Calculated properties

| crystal | case | method | remark | ¹⁷O isotropic hyperfine coupling constant [MHz] | A$_{dip}$(¹⁷O) (A∥ = A$_{iso}$ + 2A_dip) [MHz] |
|---|---|---|---|---|---|
| rocksalt magnesium oxide | Mg vacancy (VMg), charge +1, spin 3/2, about C2v symmetry, nucleus: O with 5 Mg at 2.05 to 2.09 Å, 3.03 Å from the atom with the most spin, mean of 2 alike | r²SCAN on HSE06 geometries | HSE06, which gave the structure, may spread the hole too far; in a test radical the isotropic part was over 25% off the all-electron value | -8.46 | -8.04 |
| hafnon (hafnium silicate) | O-site N (NO), charge +3, spin 1, about C1 symmetry, nucleus: O with 1 Si at 1.63 Å and 2 Hf at 2.14 to 2.26 Å, 2.5 Å from the atom with the most spin | r²SCAN on HSE06 geometries | this charge is never the stable one; a lower, rearranged state exists; in a test radical the isotropic part was over 25% off the all-electron value | -10.5 | -5.59 |